Computed values

Task: estimate the r2SCANh result for BaSm$_{2}$ZnO$_{5}$ (space group Pnma).
Answer: static permittivity 21
Experiment gives it a static permittivity of 18.5 (ceramic, microwave frequency (GHz)).

Q: What does r2SCAN meta-GGA give for triclinic Ag$_{2}$Mo$_{2}$O$_{7}$?
A: The static permittivity is 17.
Experiment gives it a static permittivity of 13.3 (ceramic, microwave frequency, sintered at 460 °C).

Task: estimate the revPBE result for spinel CdCr$_{2}$S$_{4}$.
Answer: static permittivity 13
Experiment gives it a static permittivity of 9.66 (spinel, 79 K).

Task: estimate the r2SCAN0 result for NaCl-type CaSe.
Answer: static permittivity 10
As measured, it has a static permittivity of 7.8.

Task: estimate the r2SCAN+D3, with HSE06's ε∞ result for chalcocyanite (CuSO$_{4}$).
Answer: static permittivity 7
Measurements on CuSO4 (Pnma) find a static permittivity of 10.3 (298 K).

Q: What does B3LYP give for Bi2ZnB2O7 (space group Pba2, #32)?
A: The static permittivity is 22.
In the lab, it shows a static permittivity of 36.8 (orthorhombic, single crystal, 298 K, component eps11, constant stress).

Q: What does r2SCAN+D4 give for MgTe2O5 (space group Pbcn)?
A: The static permittivity is 15.
When it is measured, the static permittivity is 10.5 (ceramic, at 5.3 GHz).

Task: estimate the HSE06 hybrid DFT result for alpha-CsCl (space group Pm-3m).
Answer: static permittivity 9
Experimentally, CsCl (Pm-3m) has a static permittivity of 7.2 (table mostly at 300 K).